formula & symmetry & case & theory & remark & result \\
\hline
the reaction N2H4* → NH2NH* + H* on Mo(110) precovered with 2.7 CH2CHCH2 per nm² & - & 1.12 nm² cell & harmonic transition-state theory on RPBE//rev-vdW-DF2 & any barrier to entering the layer is left out & decadic logarithm of the reactive sticking coefficient at 300 °C in the absence of blocking by the layer -6.3 \\
adsorbate-free (111) surface of CoSi2 with Si/Co/Si as its top three atomic layers & - & reacted HBr (split into Br (on Co and Si) and H (on Co)), 0.91 nm⁻² coverage & r2SCAN on r2SCAN+rVV10 geometries & other products may be lower & adsorbate-modified work function 5.11 eV \\
amorphous In-Zn mixed oxide with a molar In-to-Zn ratio of 1:5 & - & O atom (bonded to 4 Zn at 1.98 to 2.06 Å), defect-free quenched configuration #1 & r2SCAN with semicore states & such values missed their lab check; a learned potential made the glass & C_Q(¹⁷O) -2.35 MHz \\
bare Ru(0001) & - & reaction HfCl4 → HfCl3* + Cl* at a full inhibitor layer of 2,2,6,6-tetramethyl-3,5-heptanedione (enol) (bound by Hthd → C11H19O2* + ½ H2; 1.9 per nm²), less one molecule per cell,, 1.57 nm² cell & rev-vdW-DF2//r2SCAN+rVV10 & not checked against measurements & ΔETS (vs. separated reactants) -2.33 eV; surface reaction barrier starting from the adsorbed state 0.14 eV; ΔETS = ETS(with inhibitor) − ETS(without inhibitor), best site on each surface 0.00 eV; reaction energy from the separated reactants to the adsorbed products -2.44 eV \\
interstitial O in a stack of monoclinic HfO2(010) sandwiched between Pt(111) electrodes & - & 2.9 Å into the electrode, measured from interface 1, 9.4×10¹³/cm² & hybrid DFT (HSE06) & one site in one model; its own relaxation would lower it; run without spin; not checked against measurements & ΔEf at the gate-electrode Fermi level, O2 molecules as reference 1.16 eV \\
TiO2:S (rutile, 1 S_O in 8 f.u.) & - & stress-free, space group Cm & DD-PBE0 on r2SCAN+rVV10 geometries & not checked against measurements & calculated electronic band gap 2.44 eV \\
monoclinic cobalt monogermanide & - & r2SCAN-relaxed structure, b < c < a & PBEsol + Boltzmann transport with a constant mean free path & the same calculation in r2SCAN missed its lab check; so anisotropic that a polycrystal's value can lie far from the mean & low-field ordinary Hall constant at 295 K, averaged over field directions (positive if hole-like) 0.629 ×10⁻¹⁰ m³/C \\
CrB-type YGe & Cmcm & r2SCAN structure, axes c < a < b & DFT-PBEsol & - & ρ₀λ product along a (constant mean free path approximation) 65.6 ×10⁻¹⁶ Ω m²; (ρ₀λ)_b, constant mean free path 33.1 ×10⁻¹⁶ Ω m²; product of bulk resistivity and electron mean free path for current along c, with constant mean free path 8.28 ×10⁻¹⁶ Ω m²; ρλ (constant λ, from direction-averaged σ) 18.1 ×10⁻¹⁶ Ω m² \\
Pca2_1 ZrO2 (011) slab in vacuum (8 cation layers) & - & polarization along c, per 38 Å² cell: 2 H2O on each side, 1 H⁺ removed from the positive side and added to the negative side & r2SCAN+rVV10 & not checked against measurements; sensitive to the arrangement of H & E_vac at the face with positive polarisation charge referenced to E_vac at the face with negative polarisation charge 1.12 eV \\
gaseous CHF2⁻ & - & singlet, anion of: difluoromethyl radical & ωB97X-D3(BJ) & - & harmonic frequency ω_1 (of 6 modes, lowest first) 456 cm^-1; harmonic frequency ω_2 (of 6 modes, lowest first) 728 cm^-1; harmonic frequency ω_3 (of 6 modes, lowest first) 871 cm^-1; harmonic frequency ω_4 (of 6 modes, lowest first) 1268 cm^-1; harmonic frequency ω_5 (of 6 modes, lowest first) 1323 cm^-1; harmonic frequency ω_6 (of 6 modes, lowest first) 2749 cm^-1 \\
oxygen vacancy in amorphous indium–zinc oxide (In:Zn atomic ratio 1:1) & - & averaged over sites & HSE06 (relaxed in HSE06) & a learned potential made the glass; probably too shallow; leaves out levels buried in the valence band, so may be too shallow; some of its traps are shallow in r2SCAN, and may ionise in a larger cell & position of the filled Kohn-Sham defect state relative to the CBM, q = 0 -1.03 eV \\
first transition state in the aqueous cleavage of the Ge-Ge bond of Ge(GeH3)(OH)2-GeH3 (a cluster model of germanium) by water (helped by F⁻) & - & 3 further explicit waters, etchant at 1 mol/L, direct path with no adduct; at this point: Ge-O forms, Ge-Ge breaks and H transfer & B3LYP-D4/C-PCM & - & Ge–Ge distance to the leaving group 3.408 Å; magnitude of the unstable-mode frequency 44 cm^-1; forming Ge–O bond distance 1.834 Å; entering group–reaction centre–leaving group angle 170 ° \\
Mo cluster with 4 atoms on Al(111) & - & most stable configuration found, no reaction with the surface & r2SCAN+rVV10 & this method missed its lab check; rests on an intact structure that is metastable against reacting with the surface & binding energy per atom relative to isolated adatoms (positive = bound) 1.35 eV; reaction energy for cluster(N) → cluster(N−1) + isolated adatom, all adsorbed 1.70 eV; formation energy per atom with respect to bulk metal 2.05 eV; cluster binding energy per atom with respect to atoms in vacuum (> 0 if bound) 3.94 eV; reaction energy for dissociation into adsorbed fragments of 2 and 2 atoms 1.91 eV \\
CHCHCHC(a) → CHCHCC(a) + H(a) on IrAl(110)-Al/Ir & - & - & optB88-vdW//rev-vdW-DF2 & the same calculation in rev-vdW-DF2 missed its lab check & forward activation barrier from the adsorbed reactant 1.29 eV \\
interstitial H near the interface of Si4O5N2 on Si(001) & - & 0.9 Å into the Si from interface 2, bonded to 1 N at charge +1, bonded to 1 Si at charge -1 & TASK & one site in one model; its depth differs with its charge; the same calculation in HSE06 missed its lab check & spacing of the (q/q−1) and (q+1/q) charge transition levels, U_eff = ε(q/q−1) − ε(q+1/q), at q = 0 -0.25 eV \\
Σ31 (7-32)[11-2] symmetric tilt grain boundary in bcc Nb & - & - & DFT-PBEsol & the same calculation in r2SCAN missed its lab check & grain boundary formation energy 1.125 J/m^2 \\